According to PBEsol at r2SCAN's lattice, Cu on Zn's site next to Na on Zn's site in wurtzite ZnO (P63mc) (charge 0, Cs symmetry) has a mean distance from Na to 4 O neighbours (for the defect's Na) of 2.201 Å.